DFT results

intermediate in the aqueous cleavage of the Si-H bond of Si(BH3⁻)(SiH3)(OH)-H (a cluster model of silicon with boron) by F⁻, 3 further explicit waters, etchant at 1 mol/L, associative path; at this point: adduct | ωB97M-V/SMD//B3LYP-D4 (remark: continuum solvation is poor at so high a charge) | Wiberg index of the scissile Si–H bond to the leaving group 0.64 | intrinsic atomic orbital (IAO) charge on the Si center 0.96 e | IAO charge on the leaving H -0.34 e | bond order (Wiberg) of the new Si–F linkage 0.34